crystal, space group, theory, remark, result
W5ReSi12(001) slab, Cmme, the study of adsorption in HSE06 (starting from r²SCAN's structures), -, adsorption energy of Cl by HSE06 -1.09 eV
Mg12Zn7Al2(001) slab, Cmmm, the study of adsorption in HSE06 (starting from r²SCAN's structures), on one of two sides that nearly tie, adsorption energy of Cl by HSE06 -1.63 eV; adsorption energy of Cl less that of OH by HSE06 -0.37 eV
Li2Mg3W5N10(001) slab, Cmcm, the study of adsorption in HSE06 (starting from r²SCAN's structures), -, adsorption energy of Cl by HSE06 -2.76 eV
ZnAl(10-14) slab, R-3m, the study of adsorption in HSE06 (starting from r²SCAN's structures), -, adsorption energy of Cl by HSE06 -1.23 eV